Computed values

formula	symmetry	case	functional	result	measured
HgGaSSe	P-6m2	-	r2SCAN+D3(BJ)	density 5.947 g/cm³; mean distance to the nearest neighbour 2.450 Å; lattice constant a 4.058 Å; lattice constant c 14.94 Å; mean distance from the Hg site to its 4 nearest neighbours 2.591 Å	-
elemental selenium	Pm-3m	biaxial ε∥ = +2.4%, (001) plane	PBEsol	density 5.851 g/cm³; mean distance to the nearest neighbour 2.754 Å; shortest distance from Se to its first shell of neighbours 2.754 Å; longest distance from Se to its first shell of neighbours 2.853 Å; strain normal to the (001) plane -1.126 %	unstrained Se (P3121): density = 4.82 g/cm³ (298 K)